r2SCAN gives sulfur-doped SnO2 (space group P42/mnm) with 3.12% of the oxygen substituted (1.7×10²¹ dopant atoms/cm³) (periodic array of neutral dopants, at the undoped r2SCAN lattice, site symmetry m) (remark: not checked against measurements; another form is close in energy, and other methods may prefer it) a lattice strain along c if the cell were freed of 0.493 %, a lattice strain perpendicular to c if the cell were freed of 0.856 %, a linear lattice strain per dopant density of 4.26 Å³ and a calculated change in the band gap from the dopants' lattice strain alone of -0.246 eV.

r2SCAN gives hexagonal SiC (4H, P6₃mc) with 1.0×10²¹ Bi atoms/cm³ occupying 2.08% of the C positions (periodic array of neutral dopants, site beside 4 Si (hexagonal), at the undoped r2SCAN lattice, site symmetry 3m) (remark: not checked against measurements; another form is close in energy, and other methods may prefer it) a lattice strain along c if the cell were freed of 0.848 %, a lattice strain perpendicular to c if the cell were freed of 0.835 %, a linear lattice strain per dopant density of 8.32 Å³ and a calculated change in the band gap from the dopants' lattice strain alone of 0.001 eV.